Computed values

Crystal; Symmetry; Method; Density of states within about 0.2 eV of the Fermi level [states/eV per atom]; Shear modulus (Hill average) [GPa]; Young's modulus (Hill average) [GPa]; Elastic constant C11 [GPa]; Elastic constant C12 [GPa]; Elastic constant C13 [GPa]
In3GaPSb3; R3m; GGA-PBEsol; 0.046; 23.82; 61.45; 83.41; 32.80; 28.28